Calculated properties

When Fe₄GaMn (space group P3m1, #156) is calculated with r2SCAN, the bulk modulus B is 140 GPa.
We ran r2SCAN+U on CdCoMg₃₀O₃₂ (space group P4/mmm, #123) and found that its bulk modulus B is 167 GPa.
When Fe₃SiZr₂ (space group P6₃/mmc, #194) is calculated with r2SCAN, the bulk modulus B is 146 GPa.
When orthorhombic perovskite HfO₃Sr (space group Pnma, #62) is calculated with r2SCAN+rVV10, the bulk modulus B is 171 GPa.
We ran r2SCAN on Bi₈S₃ (space group R3̄m, #166) and found that its bulk modulus B is 29 GPa.
When S₄Sc₆Zn (space group Cmcm, #63) is calculated with r2SCAN, the bulk modulus B is 94 GPa.
We ran r2SCAN on Pt₃Ti₂ (space group Cmcm, #63) and found that its bulk modulus B is 204 GPa.
When LaPRh₃ (space group I4mm, #107) is calculated with r2SCAN, the bulk modulus B is 164 GPa.